Computed values

When Gd2Pd2In in P4/mbm is calculated with r2SCAN, the Pd d-band centre (occupied states only) is -3.38 eV.
When Lu2Pd2Sn in No. 127 is calculated with r2SCAN, the Pd d-band centre (occupied states only) is -3.61 eV.